Simulation summary

According to DFT-PBEsol, hexagonal STi (P63/mmc, hexagonal) has an electronic DOS in a window of about ±0.4 eV centered on the Fermi energy of 0.559 states/eV per atom.
At the rVV10 level, monoclinic Mo3S10TaW (Cm, monoclinic) shows an electronic DOS in a window of about ±0.4 eV centered on the Fermi energy of 0.256 states/eV per atom.
According to DFT (r2SCAN), a Hf-for-Ti substitution (site 2 of 4) in tetragonal Ga11Ti4Zn (P4mm, tetragonal) (12.5% Hf-doped) has an electronic DOS in a window of about ±0.4 eV centered on the Fermi energy of 0.277 states/eV per atom.
At the hybrid DFT (HSE06) level, monoclinic CoFe3Ni6Pd2 (Pm, monoclinic) (remark: doubtful: the cell isn't fully relaxed) shows an electronic DOS in a window of about ±0.4 eV centered on the Fermi energy of 0.235 states/eV per atom, an electron spin polarization in an energy window around EF of -17.62 % and a maximum spin magnetic moment on a single atom of 3.573 μB.
At the DFT (r2SCAN) level, an In-for-Mg substitution in tetragonal La5MgSc2 (I4mm, tetragonal) (substitution level 1/4) (remark: doubtful: the cells may differ in a second way, such as a distortion that only some of them made, so their differences needn't come from the stated change) shows an electronic DOS in a window of about ±0.4 eV centered on the Fermi energy of 1.329 states/eV per atom.
At the DFT-PBEsol level, Sc substituting for Ta in HfTiTa2Ge2 (I4mm) (1 in 10) shows an electronic DOS in a window of about ±0.4 eV centered on the Fermi energy of 0.587 states/eV per atom.
At the DFT-PBEsol level, a neutral La vacancy defect (5-fold site) in rhombohedral La3Pt2 (R-3, rhombohedral) (30-atom supercell) (remark: doubtful: a label or description may not fit the structure that was computed) shows an electronic DOS in a window of about ±0.4 eV centered on the Fermi energy of 0.895 states/eV per atom.
At the MS1 level, a Si-for-Sb substitution in rhombohedral CHf2Sb (R-3m, rhombohedral) (substitution level 1/7) shows an electronic DOS in a window of about ±0.4 eV centered on the Fermi energy of 0.538 states/eV per atom.
According to DFT-PBEsol, Si substituting for Ge (site 3 of 3) in ZrCo6Ge6 (Immm) (1 in 12) has an electronic DOS in a window of about ±0.4 eV centered on the Fermi energy of 0.721 states/eV per atom.
At the DFT (r2SCAN) level, SrPd2Zn (C2/m) shows an electronic DOS in a window of about ±0.4 eV centered on the Fermi energy of 0.326 states/eV per atom.
At the hybrid DFT (HSE06) level, a Sc-for-Nb substitution (site 4 of 5) in trigonal CNbTa (P3m1, trigonal) (6.67% Sc-doped) shows an electronic DOS in a window of about ±0.4 eV centered on the Fermi energy of 0.253 states/eV per atom.
At the MS-PBEl level, triclinic ordered Ge1.5Si5.5C (P1, triclinic) shows an electronic DOS in a window of about ±0.4 eV centered on the Fermi energy of 0.078 states/eV per atom.
According to HISS, tetragonal Mg14ScY (P4/mmm, tetragonal) has an electronic DOS in a window of about ±0.4 eV centered on the Fermi energy of 0.408 states/eV per atom.
At the DFT (LDA) level, tetragonal Mg2Rh (I4/mmm, tetragonal) shows an electronic DOS in a window of about ±0.4 eV centered on the Fermi energy of 0.343 states/eV per atom.
At the hybrid DFT (HSE06) level, a neutral C vacancy (site 5 of 7) in Hf3Nb3TiC7 (Cm) (42-atom cell) shows an electronic DOS in a window of about ±0.4 eV centered on the Fermi energy of 0.210 states/eV per atom.
According to DFT-PBEsol, a neutral Au vacancy defect (next to 1 Au, 1 Cu and 6 Sn) in trigonal Au2CoCuSn4 (P3m1, trigonal) (32-atom supercell) has an electronic DOS in a window of about ±0.4 eV centered on the Fermi energy of 0.525 states/eV per atom.